compound & space group & functional & remark & ΔH$_{mix}$ relative to AlP (F$\bar{4}$3m) and GaP (F$\bar{4}$3m) [meV per atom] \\
\hline
cubic ordered Al$_{0.25}$Ga$_{0.75}$P & P$\bar{4}$3m & revPBE+D3 & doubtful: it includes the strain energy of another functional's geometry & 1.520 \\